{"formula": "NpHgPb2O6", "sg": "R3", "xc": "r²SCAN shifted to the HSE06 gap", "ordinary index n_o at 589 nm (E ⊥ c)": 2.54, "RI at 589 nm (along c)": 2.49}